## Ge2Sn3 (Imma, no. 74)
r2SCAN meta-GGA results
transverse speed of sound in a polycrystal: 2.348 km/s
elastic Debye temperature: 249.5 K

## AsIn3P2 (Imm2, no. 44)
DFT (PBEsol) results
transverse speed of sound in a polycrystal: 2.447 km/s
elastic Debye temperature: 273.4 K

## RbAu2PS4 (I222)
HISS+SOC results
transverse speed of sound in a polycrystal: 1.218 km/s
elastic Debye temperature: 135.3 K

## CuSTeY (Cm, no. 8)
PET-MAD-S 1.6 (machine-learned potential) results
transverse speed of sound in a polycrystal: 2.380 km/s
elastic Debye temperature: 274.1 K

## CoPtW (Imm2, no. 44)
DFT (PBEsol) results
transverse speed of sound in a polycrystal: 2.754 km/s
elastic Debye temperature: 385.2 K

## Al4InSb5 (I-4, no. 82)
DFT (PBEsol) results
transverse speed of sound in a polycrystal: 2.438 km/s
elastic Debye temperature: 259.7 K

## BPSi2 (I-42d, no. 122)
r2SCAN meta-GGA results
transverse speed of sound in a polycrystal: 6.308 km/s
elastic Debye temperature: 835.0 K

## CdMg2STe4Zn2 (Cm, no. 8)
MACE-MPA-0 (machine-learned potential) results
transverse speed of sound in a polycrystal: 1.919 km/s
elastic Debye temperature: 204.3 K